Calculated properties

Formula  Symmetry  Functional  Result
TaMn3  P3m1  r²SCAN  elongation of the equilibrium shape 1.08; flatness of the equilibrium shape 1; share of the equilibrium shape on its main form of face 39 %; mean surface energy of the equilibrium shape 2.313 J/m²; formation energy of a 5 nm particle 0.206 eV per atom; sphericity of the equilibrium shape 0.97
Sc4Sb3Te  No. 65  r2SCAN+rVV10  elongation of the equilibrium shape 1.05; flatness of the equilibrium shape 1; mean surface energy of the equilibrium shape 0.682 J/m²; formation energy of a 5 nm particle -1.048 eV per atom; sphericity of the equilibrium shape 0.81
V2C  No. 60  r²SCAN  elongation of the equilibrium shape 1; flatness of the equilibrium shape 1.03; share of the equilibrium shape on its main form of face 32 %; mean surface energy of the equilibrium shape 3.16 J/m²; formation energy of a 5 nm particle -0.294 eV per atom; sphericity of the equilibrium shape 0.95
Zr6GaTe2  No. 189  r²SCAN  elongation of the equilibrium shape 1.24; flatness of the equilibrium shape 1; share of the equilibrium shape on its main form of face 48 %; mean surface energy of the equilibrium shape 1.321 J/m²; formation energy of a 5 nm particle -0.462 eV per atom; sphericity of the equilibrium shape 0.95
schafarzikite-type NiSb2O4  -  r²SCAN  elongation of the equilibrium shape 2.078; flatness of the equilibrium shape 1; share of the equilibrium shape on its main form of face 65 %; mean surface energy of the equilibrium shape 0.45 J/m²; formation energy of a 5 nm particle -1.301 eV per atom; sphericity of the equilibrium shape 0.84
SrB2O4  No. 60  r²SCAN  elongation of the equilibrium shape 1.23; flatness of the equilibrium shape 1.79; share of the equilibrium shape on its main form of face 43 %; mean surface energy of the equilibrium shape 0.59 J/m²; formation energy of a 5 nm particle -2.848 eV per atom; sphericity of the equilibrium shape 0.81
NbMoO4  No. 65  r²SCAN  elongation of the equilibrium shape 1.14; flatness of the equilibrium shape 1.33; share of the equilibrium shape on its main form of face 27 %; mean surface energy of the equilibrium shape 1.229 J/m²; formation energy of a 5 nm particle -2.300 eV per atom
CeAuGa3  No. 107  r2SCAN+rVV10  elongation of the equilibrium shape 1.19; flatness of the equilibrium shape 1; mean surface energy of the equilibrium shape 1.26 J/m²; formation energy of a 5 nm particle -0.465 eV per atom; sphericity of the equilibrium shape 0.94; share of the equilibrium shape on {001} 0.0 %
BaGd2CuO5  No. 62  r²SCAN  elongation of the equilibrium shape 1.08; flatness of the equilibrium shape 1.08; share of the equilibrium shape on its main form of face 26 %; mean surface energy of the equilibrium shape 1.12 J/m²; formation energy of a 5 nm particle -2.785 eV per atom; sphericity of the equilibrium shape 0.95
Co7Ni2  No. 162  r²SCAN  elongation of the equilibrium shape 1; flatness of the equilibrium shape 1.02; mean surface energy of the equilibrium shape 2.374 J/m²; formation energy of a 5 nm particle 0.216 eV per atom; sphericity of the equilibrium shape 0.94
NbPdGe  Pnma  r²SCAN  elongation of the equilibrium shape 1.04; flatness of the equilibrium shape 1.03; share of the equilibrium shape on its main form of face 38.2 %; mean surface energy of the equilibrium shape 1.75 J/m²; formation energy of a 5 nm particle -0.300 eV per atom; sphericity of the equilibrium shape 0.94
SrPbO3  No. 74  r2SCAN+rVV10  elongation of the equilibrium shape 1.01; flatness of the equilibrium shape 1.087; share of the equilibrium shape on its main form of face 45 %; mean surface energy of the equilibrium shape 1.19 J/m²; formation energy of a 5 nm particle -1.845 eV per atom; sphericity of the equilibrium shape 0.96
Hf2TiN2  No. 12  r²SCAN  elongation of the equilibrium shape 1.11; flatness of the equilibrium shape 1; share of the equilibrium shape on its main form of face 32 %; mean surface energy of the equilibrium shape 1.917 J/m²; formation energy of a 5 nm particle -1.393 eV per atom; sphericity of the equilibrium shape 0.85
Zn4MnTe4Se  I-4  r2SCAN+rVV10  elongation of the equilibrium shape 1.026; flatness of the equilibrium shape 1; share of the equilibrium shape on its main form of face 64 %; mean surface energy of the equilibrium shape 0.47 J/m²; formation energy of a 5 nm particle -0.470 eV per atom; sphericity of the equilibrium shape 0.91
η-Ta2N3  No. 62  r²SCAN  elongation of the equilibrium shape 1.02; mean surface energy of the equilibrium shape 1.961 J/m²
MoCrB2  Amm2  r²SCAN  elongation of the equilibrium shape 1.03; flatness of the equilibrium shape 1.02; mean surface energy of the equilibrium shape 2.92 J/m²; formation energy of a 5 nm particle -0.217 eV per atom; sphericity of the equilibrium shape 0.93
HoNbO4  C2/c  r²SCAN  elongation of the equilibrium shape 1.081; flatness of the equilibrium shape 1.35; share of the equilibrium shape on its main form of face 29 %; mean surface energy of the equilibrium shape 1.12 J/m²; formation energy of a 5 nm particle -3.382 eV per atom; sphericity of the equilibrium shape 0.91
Ta3VO8  Cm  r²SCAN  elongation of the equilibrium shape 1.12; flatness of the equilibrium shape 1.02; share of the equilibrium shape on its main form of face 32 %; mean surface energy of the equilibrium shape 1.019 J/m²; formation energy of a 5 nm particle -2.749 eV per atom; sphericity of the equilibrium shape 0.90
1:2 ordered perovskite Ba3MgTa2O9  -  r²SCAN  elongation of the equilibrium shape 1; flatness of the equilibrium shape 1.23; share of the equilibrium shape on its main form of face 51 %; mean surface energy of the equilibrium shape 1.13 J/m²; formation energy of a 5 nm particle -3.187 eV per atom; sphericity of the equilibrium shape 0.94
stannite-type CuZn2GaS4  -  r2SCAN+rVV10  elongation of the equilibrium shape 1.06; flatness of the equilibrium shape 1; share of the equilibrium shape on its main form of face 55.1 %; mean surface energy of the equilibrium shape 0.74 J/m²; formation energy of a 5 nm particle -0.730 eV per atom; sphericity of the equilibrium shape 0.92
MgBeSi2P4  No. 82  r2SCAN+rVV10  elongation of the equilibrium shape 1.11; flatness of the equilibrium shape 1; mean surface energy of the equilibrium shape 1.11 J/m²; formation energy of a 5 nm particle -0.265 eV per atom
CaPb2  No. 12  r2SCAN+rVV10  elongation of the equilibrium shape 1.15; flatness of the equilibrium shape 1.056; share of the equilibrium shape on its main form of face 27 %; mean surface energy of the equilibrium shape 0.60 J/m²; formation energy of a 5 nm particle -0.307 eV per atom; sphericity of the equilibrium shape 0.93
Ni4Ir  No. 87  r²SCAN  elongation of the equilibrium shape 1; flatness of the equilibrium shape 1.01; share of the equilibrium shape on its main form of face 66 %; mean surface energy of the equilibrium shape 2.26 J/m²; formation energy of a 5 nm particle 0.213 eV per atom; sphericity of the equilibrium shape 0.93
LiAg2Al  No. 225  r2SCAN+rVV10  elongation of the equilibrium shape 1; flatness of the equilibrium shape 1; mean surface energy of the equilibrium shape 1.21 J/m²; formation energy of a 5 nm particle -0.062 eV per atom; sphericity of the equilibrium shape 0.97